Computed values

Q: What does r2SCAN+rVV10 give for La₈Sb₃PTe₄ (R3̄m, rhombohedral) (remark: metallic, and in good metals electrons carry most of the heat)?
A: The bulk over shear modulus is 1.84, the longitudinal sound speed is 4.08 km/s, the transverse sound speed is 2.29 km/s, the mean sound speed is 2.55 km/s, the Debye temperature is 235 K and the minimum lattice thermal conductivity is 0.46 W/(m K).